Computed values

With DFT-r2SCAN, we obtain for NaHClF [Pmn21] an energy of mixing from NaHF2 and NaHCl2 in the Pnnm structure of 7.317 meV/atom.